{"formula": "CF2Sc2", "sg": "P-3m1, trigonal", "case": "nanosheet, 1 ML", "xc": "DFT (LDA)", "EA [eV]": 4.42}